| Formula | Symmetry | Case | Functional | Remark | Result |
|---|---|---|---|---|---|
| Si-Sn bond breaking by H2O in the water-solvated SiH$_{3}$-SnH$_{3}$ cluster model of SiGeSn | - | 3 further explicit waters, in pure water, direct path with no adduct | ωB97M-V/SMD//B3LYP-D4 | this method missed its lab check; the change with temperature is unreliable | ΔG‡ at 80 °C (maximum rise in G from the reactants or any prior minimum) 83.4 kJ mol⁻¹; lg(k/s⁻¹) per bond from Eyring theory in pure H2O at 80 °C 0.5; ΔG‡ at 160 °C (maximum rise in G from the reactants or any prior minimum) 93.7 kJ mol⁻¹; lg(k/s⁻¹) per bond from Eyring theory in pure H2O at 160 °C 1.7 |
| one Ti atom on free-standing pristine monolayer GaSe | - | - | HSE06+rVV10 on r2SCAN+rVV10 geometries | not checked against measurements; the highest hop lies on one face, not in the crossing; a lower state that displaces an atom of the sheet isn't counted | trans-sheet penetration energy barrier measured from the deepest adsorption or binding site 1.28 eV |
| anatase modification of TiO$_{2}$ | - | (101) film at -1% biaxial strain, space group C2/m, the ideal anatase cell's axes, single domain at 0 K and fixed strain | PBEsol | the same calculation in r2SCAN+rVV10 missed its lab check | avg. static dielectric constant κ 49.5; out-of-plane static κ 65.0; static relative permittivity along the a axis 67.7; b-axis static k value 52.3; static dielectric tensor component ε$_{cc}$ 28.6 |
| gas-phase dissociative electron attachment e⁻ + HNsBu2 → NsBu2 + H⁻ | - | parent molecule: di-sec-butylamine | r2SCAN-D4//ωB97X-D3(BJ) | not checked against measurements | 0 K thermochemical limit for the reaction 2.98 eV |
| gaseous IrCp(PF3) | - | name: (cyclopentadienyl)(trifluorophosphine)iridium | r2SCAN-D4//ωB97X-D3(BJ) | not checked against measurements; a ground state's spin is unsure | vertical ionization energy 7.28 eV; adiabatic ionisation potential (AIP) 6.99 eV; electron affinity (vertical) 1.26 eV; adiabatic electron affinity (EA_a) 1.75 eV |
| low-density a-InGaZnO$_{4}$ (ρ = 5.53 g/cm³) | - | Zn atom (bonded to 4 O at 1.88 to 2.05 Å), defect-free, quenched sample 8 | HSE06 on r2SCAN geometries | such values missed their lab check; a learned potential made the glass | zinc-67 quadrupolar coupling C_Q 23.1 MHz |
| gas-phase dissociative ionization e⁻ + InMe2(dmae) → InMe2⁺ + dmae + 2 e⁻ | - | dmae: 2-dimethylaminoethoxo | r2SCAN-D4//ωB97X-D3(BJ) | not checked against measurements | 0 K thermochemical limit for the reaction 9.54 eV |
| ordered Hf$_{0.5}$Zr$_{0.5}$O$_{2}$ | Pc | V$_\text{O}$-Si$_\text{Hf}$ complex, an ordered alloy, in its lowest form at each charge | DD-r2SCAN | not checked against measurements | (0/-) CTL above the VBM 5.11 eV; pressure coefficient of ε(0/-1) − E$_{V}$ -13 meV/GPa; d[E$_{C}$ − ε(0/-1)]/dP 26 meV/GPa |
| amorphous In-Ga-Zn oxide (In:Ga:Zn = 1:1:2) | - | O atom (neighbours Ga at 1.91 Å (which has 4 O), Zn at 2.01 Å (4 O), Zn at 2.06 Å (3 O), In at 2.19 Å (4 O); 2.62 Å from the defect) at an O vacancy holding one H (charge +1; as H on metal; the missing O was bonded to 2 In and 2 Zn; nearest metals Zn at 1.8 Å, In at 2.1 Å, In at 2.3 Å, Zn at 2.5 Å and In at 3.1 Å) | HSE06 ΔSCF on r2SCAN geometries | not checked against measurements; a learned potential made the glass; without the cell's charged background, about 0.2 eV higher per unit of positive charge | O 1s core-level binding energy shift relative to the O average in the defect-free film 0.80 eV |
| Zr$_{2}$Al$_{2}$O$_{7}$ glass | - | reaction Al-O + NH3 → Al-NH2 + H-O of one molecule with one Al-O bond, at one 1.78 Å bond picked as typical, with the attacked Al bonded to 5 O, and the leaving O to 2 Al and 1 Zr at angles of 95° and 136° to the bond | transition-state theory on r2SCAN+rVV10 | not checked against measurements; a learned potential made the glass; other bonds change too; the attacked bond doesn't fully break; no tunnelling or back reaction | log10 of the frequency factor in s⁻¹ at 25 °C, zero-point term included 15.5; log10 of the frequency factor in s⁻¹ at 400 °C, zero-point term included 14.2; log10 of the frequency factor in s⁻¹ at 900 °C, zero-point term included 13.9 |
| wurtzite GaN:Ge with 18.8% cation-site substitution and 6.25% of cation sites vacant for charge compensation | - | stress-free, one quasi-random Ga36Ge9N48 cell, uniform polarization reversal through the layered hexagonal structure | LDA | not checked against measurements | ferroelectric switching energy barrier 386.9 meV per formula unit; energy offset of the reversed-polarization state from the starting state, without dopant migration 7.7 meV per formula unit; ferroelectric polarization P$_{s}$ along c, half of the total reversal 2P_s 137.7 μC cm⁻² |
| layered hexagonal phase of GaN with an erbium cation fraction of 16.7%, constrained to stay flat | - | stress-free, one quasi-random Ga40Er8N48 cell | r²SCAN | not checked against measurements | unit-cell parameter a 3.416 Å; unit-cell parameter c 4.766 Å |
| α-cristobalite SiO2(101) with 4.9 single silanols per nm² | - | reaction O-SiMe2(NMe2)* + MeOH → O-SiMe2(OMe)* + HNMe2 (co-reactant's ligand exchange; following O-H* + SiMe2(NMe2)2 → O-SiMe2(NMe2)* + HNMe2; the grafted Si is bonded to one O of the surface), 1.63 nm² cell | HSE06-D3(BJ)//r2SCAN+rVV10 | r2SCAN+rVV10 missed its lab check on barriers; a higher saddle may lie on the way; the by-product is still bonded | E$_{b}$,rev referenced to the adsorbed products 0.15 eV |
| gaseous CHF2O | - | name: difluoromethoxy radical | ωB97M-V without VV10//ωB97X-D3(BJ) | - | electric dipole moment 1.56 D |
| acid hydrolysis of the Ge–O bond in the GeO$_{2}$ cluster model Ge(OH)F$_{2}$-OGe(OH)$_{3}$ by aqueous H$_{3}$O⁺ | - | 3 further explicit waters, etchant at 1 mol/L, associative path | PBE0-D3(BJ)/SMD//B3LYP-D4 | this method missed its lab check; the change with temperature is unreliable; probably too high, as the hydronium must stay beside the bond | log10 of the reaction rate per bond in 1/s from the Eyring equation at 80 °C with 1 M etchant 2.3; log10 of the reaction rate per bond in 1/s from the Eyring equation at 160 °C with 1 M etchant 2.0 |
| 4H-SiC | P6$_{3}$mc | O$_\text{i}$-As$_\text{Si}$ complex, 4H polytype, charge -1, Cs symmetry, local vibrational mode: the only one, mostly of atoms other than the defect's O, in a phonon gap | PBEsol at r2SCAN's lattice | its lab check passed, but had no case like this | harmonic frequency ω 626 cm-1 |
| InMe3 adsorbed on a free monolayer of MoS2 | - | coverage 0.72 per nm², intact | r2SCAN+rVV10 | not checked against measurements | adsorption energy, defined as E(adsorbate/surface) − E(surface) − E(free adsorbate) -0.56 eV |
| TaP | I4$_{1}$md | freestanding 1.09-nm-thick (112)-oriented thin film, 10 atomic layers, unlike faces with the top one Ta-terminated, 300 K, current along [1-10] | r²SCAN | not checked against measurements; magnetic here, unlike the bulk, perhaps spuriously; functionals differ widely on its moments | G$_{ball}$/W 2.23 G₀/nm; ballistic conductance normalised to cross-sectional area 0.159 ×10¹⁵ S/m²; ratio of ballistic conductance per cross-sectional area to that of the bulk 2.95; conductivity ratio σ/σ$_{bulk}$ assuming equal, constant relaxation times 0.805; majority-spin ballistic conductance fraction G$_{maj}$/(G$_{maj}$ + G$_{min}$) 47 % |
| Si(100)-(2×1):Cl with one Cl per dimer atom | - | (tert-butyl)phosphine adsorbed, 1.18 nm² cell | r2SCAN+rVV10 | - | shortest phosphorus–chlorine distance, from the molecule to the surface 3.70 Å |
| gas-phase electron-impact dissociative ionization SnH$_{2}$I + e⁻ → I⁺ + SnH$_{2}$ + 2e⁻ | - | - | CCSD(T)//ωB97X-D3(BJ) | not checked against measurements | 0 K thermochemical limit for the reaction 11.89 eV |
| gas-phase dissociative electron attachment e⁻ + Ge(tBu)Cl3 → Ge(tBu)Cl2⁻ + Cl | - | - | PBE0-D3(BJ)//ωB97X-D3(BJ) | not checked against measurements | 0 K thermochemical limit for the reaction 1.23 eV |
| tetragonal ZrO$_{2}$ in P42/nmc with Y at 6.25% of the cation sites, compensating O vacancies at 1.56% and non-compensating O vacancies at 3.12% of the O sites | - | stress-free, one quasi-random Zr30Y2O61 cell | r²SCAN | not checked against measurements | average ion-clamped dielectric constant ε$_{∞}$ 5.42 |
| gas-phase dissociative electron attachment e⁻ + ZnEt(OSiH3) → ZnEt + SiH3O⁻ | - | - | PBE0-D3(BJ)//ωB97X-D3(BJ) | not checked against measurements | 0 K thermochemical limit for the reaction 1.37 eV |
| gas-phase reaction Sc(nPr)Cl2 → ScCl2 + nPr | - | - | PBE0-D3(BJ) | not checked against measurements | DH_298 (bond dissociation enthalpy) 275.9 kJ mol⁻¹; ΔS of reaction at T = 298 K and p = 1 bar 185 J/(mol K) |
| a-In–Ga–Zn–O with cation ratio In:Ga:Zn = 3:1:1 | - | O atom (bonded to 4 In and 1 Zn; 2.66 Å from the defect) at an O vacancy holding one H (charge -1; as H on metal; the missing O was bonded to 2 In and 2 Zn; nearest metals Zn at 2.0 Å, In at 2.3 Å, In at 2.4 Å, Ga at 2.5 Å and Zn at 2.6 Å) | r²SCAN | not checked against measurements; a learned potential made the glass; it may ionize in a larger cell; metals trap two of the electrons, and in HSE06 such forms are almost never as stable as charge +1; without the cell's charged background, about 0.2 eV higher per unit of positive charge; with the core hole its sign may differ | initial-state oxygen 1s core-electron binding energy minus its mean value in the film without defects -0.53 eV; defect-induced initial-state shift in the O 1s binding energy of the same atom 0.01 eV |
| indium gallium oxide (amorphous, 3 In per 1 Ga) | - | O atom (bonded to 2 In and 1 Ga at 1.84 to 2.13 Å), defect-free, quenched sample 1 | r²SCAN | such values missed their lab check; a learned potential made the glass | ¹⁷O QCC (C_Q) 3.92 MHz; quadrupolar asymmetry parameter η$_{Q}$ 0.17 |
| gas-phase reaction AlH2F → AlF + H2 | - | - | ωB97M-V//PBE0-D3(BJ) | not checked against measurements | enthalpy of reaction at 298 K 51.3 kJ mol⁻¹ |
| antipolar Pbca ZrO$_{2}$ co-doped with 6.25% La and 6.25% Ga on the cation sublattice and charge-compensated by 3.12% vacancies on the O sublattice | - | stress-free, one quasi-random Zr28La2Ga2O62 cell | r2SCAN+rVV10 | - | average volume per cation 34.08 Å3 |
| wurtzite BeO | P63mc | Cr on Be's site, charge -1, 5 unpaired electrons | HSE06 | - | distance between Cr and its nearest O neighbour 1.95 Å; spring constant for stretching between chromium and the closest oxygen atom 11.9 eV/Å²; distance from Cr to each of its 2nd to 4th closest O neighbours 1.99 Å; Cr–O stretching force constant for the 2nd to 4th nearest O atoms 10.8 eV/Å² |
| gas-phase dissociative ionization e⁻ + Si(tBu)F3 → SiF3⁺ + tBu + 2 e⁻ | - | - | PBE0-D3(BJ)//ωB97X-D3(BJ) | not checked against measurements | 0 K thermochemical limit for the reaction 12.93 eV |
| Heusler MgNi$_{2}$Sn | - | averaged over orientations, single crystal with fully diffuse surfaces | r2SCAN + a Boltzmann size-effect model | not checked against measurements; its bulk resistivity comes from a calculation that missed its lab check | resistivity of a 5 nm wide square wire at 295 K 26.1 μΩ cm; resistivity of a 10 nm wide square wire at 295 K 17.6 μΩ cm; resistivity of a 20 nm wide square wire at 295 K 13.1 μΩ cm; resistivity of a 50 nm wide square wire at 295 K 10.3 μΩ cm |
| SiCl$_{2}$SiCl$_{3}$ adsorbed on the Si-terminated Mo$_{3}$Si(110) surface | - | - | r2SCAN+rVV10//rev-vdW-DF2 | the same calculation in rev-vdW-DF2 missed its lab check | formation energy relative to HCl(g), SiH$_{4}$(g) and H$_{2}$(g) -5.78 eV |